Computed values

SiO2 on (001)-oriented Si (structure model 3), Si dangling bond (backed by three Si, a centre of the Pb family) near the interface, 0.9 Å into the Si from interface 1 by HSE (remark: one site in one model; shallow levels aren't counted) → thermodynamically stable charge state with the Fermi level at the Si valence band maximum 0.00 e, most stable charge state for a Fermi level at the Si conduction-band edge -1 e